DFT results

Crystal	Symmetry	Case	Method	Remark	Result
chalcopyrite lithium indium diselenide	-	temperature: 300, mass of: Li, mass: 63.5	Boltzmann equation in the hybrid HSE06, with Li's mass set to 63.5	-	relative coherence contribution to the lattice thermal conductivity at 300 K (BTE, HSE06, mass of one element modified) 2.24 %; Γ_4ph/Γ_total of heat-carrying modes (300 K, BTE, HSE06, modified mass for one element) 14.5 %; Λ50% of κL accumulation (300 K, BTE, HSE06, one element's mass changed) 72.0 nm; κ_lat(300 K) along the a axis from the BTE with HSE06 force constants and mass substitution on one element 4.30 W/(m·K); κL along b at 300 K (BTE, HSE06, one element's mass modified) 4.30 W/(m·K); lattice thermal conductivity along the c axis at 300 K (BTE, HSE06) with the atomic mass of one element altered 5.87 W/(m·K)
NiAs-type titanium monoantimonide	-	-	r2SCAN	-	shear modulus G 48 GPa; E-modulus 122 GPa
ScGaS3	Cmc21	-	HSE06+D3	-	average volume per atom 20.9 Å³/atom
GaAs3O6	Cmc21	(131) slab	r2SCAN	-	surface energy γ 0.07 J/m2
Be2Sc3Si4	C2/m	-	r2SCAN	-	volumetric mass density 3.17 g/cm³; ΔE vs. competing phases -19 meV per atom; cohesive energy Ec 4.89 eV per atom; D(EF) 0.29 per eV per atom
SnBeAg2Se4	I-42m	-	r2SCAN	-	volumetric mass density 5.60 g/cm³; ΔE vs. competing phases 39 meV per atom; cohesive energy Ec 3.28 eV per atom
ordered PdSe0.5S0.5	P42	-	r2SCAN+rVV10	-	B0 118 GPa
ordered AgGa0.5Al0.5SeS	C2	-	HSE06	-	magnetic moment 0.00 μB per atom
TiCrPdO6	P42nm	-	r2SCAN	the magnetic order is undecided	magnetic moment 0.00 μB per atom
Ag2FeSnTe4	I-42m	-	r2SCAN	-	volumetric mass density 5.85 g/cm³; ΔE vs. competing phases 31 meV per atom; cohesive energy Ec 2.98 eV per atom
Zr2Zn	I4/mmm	(107) surface	r2SCAN	-	electron work function 3.73 eV
Sn3Ti2O10	Cmm2	(010) slab	r2SCAN	-	ionization potential 7.80 eV